At the r2SCAN+rVV10 level, rhombohedral Y8AsP3Te4 (R-3m) shows a shear modulus of 50.4 GPa, a Young's modulus (Y) of 124 GPa, a Poisson's ratio σ of 0.23, a mass per unit volume of 5.56 g/cc, a B of 77.6 GPa and an A^U of 0.81.
According to r2SCAN meta-GGA, tetragonal CrFe2Rh (I-4m2) has a shear modulus of 67.6 GPa, a Young's modulus (Y) of 178 GPa, a Poisson's ratio σ of 0.32, a mass per unit volume of 8.53 g/cc, a B of 162 GPa and an A^U of 1.5.